Calculated properties

Formula & Space group & System & Theory & Remark & Result & expt. \\
\hline
SnGeO2 & - & sheet & GGA-PBE & - & ionization energy 5.43 eV & - \\
LaO (lanthanum monoxide) & Fm$\bar{3}$m, no. 225 & fixed SmO cell & PET-OMat-S (machine-learned potential) & - & shear modulus (Hill average) 45.01 GPa; Young's modulus (Hill average) 124.9 GPa; elastic constant C11 385.5 GPa; elastic constant C12 83.11 GPa; elastic constant C44 13.60 GPa & - \\
PdP$_{2}$ (palladium diphosphide) & C2/c, no. 15 & biaxially strained by +1.5% in the (001) plane & GGA-PBE & - & hole mass (harmonic mean over directions) 0.783 m_e; energy relative to the unstrained cell 4.597 meV/atom; mean in-plane stress, positive in tension 2.841 GPa & - \\
MoW$_{2}$S$_{4}$Se$_{2}$ & - & freestanding sheet & r²SCAN & - & calculated smallest direct gap 1.891 eV & - \\
Sn$_{3}$ZnO$_{4}$ & - & freestanding sheet & r²SCAN & - & electron effective mass 0.84 electron masses & - \\
CaF2-type cobalt disilicide & - & biaxially strained by +1% in the (001) plane & PW91 & - & density of states within about 0.2 eV of the Fermi level 0.360 states/eV per atom; mean Fermi velocity 7.228 10⁵ m/s; energy relative to the unstrained cell 1.730 meV/atom; mean in-plane stress, positive in tension 2.071 GPa & - \\
BaNa$_{2}$NBr & P4/mmm, no. 123 & biaxially strained by +2% in the (110) plane & GGA-PBEsol & - & density of states within about 0.2 eV of the Fermi level 0.314 states/eV per atom; energy relative to the unstrained cell 3.975 meV/atom; mean in-plane stress, positive in tension 1.286 GPa & - \\
CeRh2P2 & P4/nmm & - & MACE-MPA-0 (machine-learned potential) & - & formation energy -1.14 eV per atom & - \\
Zn$_{5}$SSe$_{2}$Te$_{2}$ & Imm2, no. 44 & -1.6% strain applied along the [100] axis & GGA-PBEsol & - & volume 23.7 Å³ per atom & - \\
NiAl$_{3}$ (nickel trialuminide) & R$\bar{3}$m, no. 166 & biaxially strained by +0.75% in the (0001) plane & EAM (force field) & - & volume 14.3 Å³ per atom & - \\
Li$_{6}$NCl$_{3}$ & I4/m, no. 87 & fixed Li$_{6}$NBr$_{3}$ cell & r²SCAN & - & calculated smallest direct gap 2.734 eV & - \\
wurtzite AlN & P63mc & - & optB88-vdW & - & calculated smallest direct gap 4.289 eV & band gap = 6.2 eV (wurtzite, 298 K) \\
CoFe$_{3}$Cs$_{2}$F$_{10}$ & P$\bar{1}$, no. 2 & - & PBE+U & - & magnetic moment 0.06 μB per atom & - \\
GaSr2VO6 & P4/mmm & - & TPSS & doubtful: it includes the strain energy of another functional's geometry & formation energy -2.57 eV per atom & - \\
CuO (copper monoxide) & R$\bar{3}$m, no. 166 & fixed NiO cell & LAK & - & density of states within about 0.4 eV of the Fermi level 0.732 states/eV per atom & - \\
CoIr$_{7}$Sc$_{4}$ & C2/m, no. 12 & +0.8% strain applied along the [001] axis & GGA-PBEsol & - & lattice constant a 8.765 Å; lattice constant b 5.170 Å; lattice constant c 9.046 Å; density 13.72 g/cm³; mean distance to the nearest neighbour 2.656 Å; shortest distance from Sc to its first shell of neighbours 2.928 Å & - \\
Ca$_{3}$BN$_{3}$ & P4/mmm, no. 123 & - & PET-OMat-S (machine-learned potential) & - & formation energy -1.14 eV per atom & - \\
Nb$_{2}$LaCsO$_{7}$ & P4/mmm, no. 123 & +2% strain along [100], no Poisson relaxation & GGA-PBE & - & mean distance to the nearest neighbour 2.133 Å; shortest distance from O to its first shell of neighbours 1.786 Å; longest distance from O to its first shell of neighbours 2.239 Å & - \\
SnGe$_{2}$SiO$_{8}$ & P3m1, no. 156 & - & GGA-PBEsol & - & volume 21.6 Å³ per atom & - \\
MoW$_{2}$O$_{9}$ & Cmmm, no. 65 & biaxially strained by +1.5% in the (001) plane & GGA-PBEsol & - & lattice constant a 7.518 Å; lattice constant b 12.99 Å; lattice constant c 3.796 Å; density 5.444 g/cm³; mean distance to the nearest neighbour 1.911 Å; shortest distance from O to its first shell of neighbours 1.898 Å & - \\
Ti2GeSi3 & C222 & - & GGA-PBE & - & volume 14.7 Å³ per atom & - \\
Sn$_{2}$Ge$_{2}$SeTe$_{3}$ & - & freestanding sheet, both in-plane lattice constants changed by +1.6% & r2SCAN+rVV10 & doubtful & ionization energy 4.20 eV & - \\
Ga$_{5}$PAs$_{4}$ & R3m, no. 160 & +1.5% biaxial strain parallel to (0001), zero out-of-plane strain & GGA-PBEsol & - & energy relative to the unstrained cell 5.119 meV/atom; mean in-plane stress, positive in tension 2.547 GPa & - \\
BaTiO3 & Amm2 & +2.4% biaxial strain in the (100) plane & SevenNet-l3i5 (machine-learned potential) & - & lowest optical phonon at the zone centre (negative if imaginary) 136.0 cm⁻¹ & - \\
OsMgO$_{3}$ & R$\bar{3}$, no. 148 & - & GGA-PBEsol & doubtful & formation energy -1.58 eV per atom & - \\
Sn$_{2}$ScKO$_{6}$ & Pmm2, no. 25 & biaxially strained by -1.5% in the (010) plane & PET-OMat-S (machine-learned potential) & - & energy relative to the unstrained cell 3.947 meV/atom; mean in-plane stress, positive in tension -3.076 GPa & - \\
NbMnAgO$_{4}$ & P4$_{1}$22, no. 91 & - & PBE+U & - & formation energy -2.13 eV per atom & - \\
WSSe & P$\bar{3}$m1, no. 164 & - & LDA & - & elastic constant C33 70.75 GPa; elastic constant C44 26.93 GPa; Poisson's ratio (Hill average) 0.196 & - \\
VSi2 & Cmcm & - & WC & - & density of states within about 0.2 eV of the Fermi level 0.562 states/eV per atom & - \\
Cs2TeSe2 & Cmc21 & +1.6% uniaxial strain along [010] & GGA-PBE & - & volume 41.5 Å³ per atom & - \\
SnSiO$_{4}$ & Cmmm, no. 65 & - & HSE06@PBE & - & calculated band gap 3.66 eV & - \\
ZnCdSSe & Pmm2, no. 25 & biaxially strained by -1% in the (010) plane & GGA-PBE & - & lattice constant a 4.034 Å; lattice constant b 4.159 Å; lattice constant c 5.827 Å; density 4.906 g/cm³; mean distance to the nearest neighbour 2.453 Å; shortest distance from Se to its first shell of neighbours 2.482 Å & - \\